{"compound": "O6PbSbTa", "space_group": "P312", "method": "r²SCAN", "V/N [Å³ per atom]": 14.7}
{"compound": "Mg3HgSe4", "space_group": "P-43m", "method": "r2SCAN+rVV10", "E_form [eV/atom]": -1.14}
{"compound": "CsNaTh5Sb6 (cesium sodium thorium antimonide)", "space_group": "R3m", "method": "r2SCAN+rVV10", "V/N [Å³ per atom]": 34.7}
{"compound": "ZnBe4Se5 (zinc beryllium selenide)", "space_group": "P2_1", "system": "(100) face", "method": "r2SCAN+rVV10", "surface formation energy [J/m^2]": 0.63}
{"compound": "B6Mg4O13", "space_group": "I-43m", "method": "r²SCAN", "rigidity modulus [GPa]": 93, "elastic modulus (E) [GPa]": 238}
{"compound": "spinel MgGa2O4", "space_group": "Fd-3m", "system": "(100) surface, slab: large", "method": "learned potential, on a structure that it relaxed and DFT didn't", "MLIP adsorption energy of H2O at the MLIP-relaxed geometry, without DFT relaxation [eV]": -0.72, "MLIP adsorption energy of NH3 at the MLIP-relaxed geometry, without DFT relaxation [eV]": -0.87, "adsorption energy of H2O relative to that of NH3 from a machine-learned interatomic potential (geometry optimized with the potential, not with DFT) [eV]": 0.15}
{"compound": "CuO42P12Si5", "space_group": "P-1", "method": "r²SCAN", "remark": "the magnetic order is undecided", "maximum magnetic moment on an individual atom [Bohr magnetons]": 0.67, "magnetic polarization J [T]": 0.02}
{"compound": "intermetallic Sm4RhSn4", "space_group": "C2/m", "system": "(10-1) face", "method": "r²SCAN", "surface formation energy [J/m^2]": 0.76}
{"compound": "Ni3Sn-type lanthanum trialuminide", "space_group": "P6_3/mmc", "method": "r²SCAN", "rigidity modulus [GPa]": 42, "elastic modulus (E) [GPa]": 103}
{"compound": "Li2B6C15N3", "space_group": "P-62m", "method": "r²SCAN", "total magnetic moment per atom [μ_B/atom]": 0.00}
{"compound": "VNi2Be", "space_group": "P63/mmc", "system": "(10-13) surface, no spin", "method": "GGA-PBEsol", "surface formation energy [J/m^2]": 2.61}
{"compound": "NiMn3Ge4O16", "space_group": "Immm", "method": "r2SCAN+U", "density [g/cm^3]": 5.78, "ΔE vs. competing phases [meV atom⁻¹]": 50}
{"compound": "K2TaWO6 (potassium tantalum tungsten oxide)", "space_group": "Fm-3m", "system": "(211) face", "method": "r²SCAN", "work function φ [eV]": 3.26}
{"compound": "LiV3O4 (lithium vanadium oxide)", "space_group": "Pm-3m", "method": "r²SCAN", "mean specific surface energy of the Wulff polyhedron [J/m^2]": 1.26, "Wulff shape flatness": 1, "elongation of the equilibrium crystal shape": 1, "formation energy of a 5-nanometer particle [eV/atom]": -2.284}
{"compound": "intermetallic TiPd2CuIn2", "space_group": "P-3m1", "method": "HSE", "E_form [eV/atom]": -0.50}
{"compound": "BaYbS2", "space_group": "R-3m", "method": "r2SCAN+rVV10", "total magnetic moment per atom [μ_B/atom]": 0.00}
{"compound": "Sc7HfV7O28(CO4)", "space_group": "Fmm2", "method": "r²SCAN", "calculated band gap [eV]": 2.48}
{"compound": "intermetallic MgPd4", "space_group": "I4/m", "system": "(310) face", "method": "r²SCAN", "work function φ [eV]": 4.65}
{"compound": "GeO7Zr3", "space_group": "C2/c", "method": "r²SCAN", "E_form [eV/atom]": -3.28}
{"compound": "Ni8Zn8B (nickel zinc boride)", "space_group": "I4/mmm", "system": "slab: large", "method": "r²SCAN", "adsorption energy of H2O calculated with the r²SCAN functional [eV]": -0.69}
{"compound": "Ni6Zn2C (nickel zinc carbide)", "space_group": "P4/mmm", "system": "(001) face", "method": "r²SCAN", "surface formation energy [J/m^2]": 1.80}
{"compound": "Ca15Ge17O48", "space_group": "P1", "method": "r²SCAN", "V/N [Å³ per atom]": 12.2}
{"compound": "Sc4Hf8Ta4C15 (scandium hafnium tantalum carbide)", "space_group": "P2/c", "method": "r²SCAN", "rigidity modulus [GPa]": 173, "elastic modulus (E) [GPa]": 412}
{"compound": "Cu2PoO4", "space_group": "I41/a", "method": "r2SCAN+U", "total magnetic moment per atom [μ_B/atom]": 0.00}